DFT results

KIn(C2O4)2·4H2O (I41/a); r2SCAN+rVV10 shifted to the HSE06 gap; refractive index for 589 nm light polarised normal to the c axis: 1.59; index of refraction for c-polarized light (589 nm): 1.58
MnGa2AlS6 (C2/c); r2SCAN shifted to the HSE06 gap; n at 589 nm along the indicatrix axis 38° from the crystallographic c axis: 2.64; refractive index for 589 nm light polarised parallel to the b-axis: 2.84; refractive index at 589 nm in a direction 30° from the a axis: 3.25
tetragonal PuNa4O5 (I4/m, No. 87); r2SCAN shifted to the HSE06 gap; refractive index for 589 nm light polarised normal to the c axis: 1.97; index of refraction for c-polarized light (589 nm): 1.87
rhombohedral WBi6O12 (R-3, No. 148); r2SCAN shifted to the HSE06 gap + spin-orbit coupling; refractive index for 589 nm light polarised normal to the c axis: 2.62; index of refraction for c-polarized light (589 nm): 2.60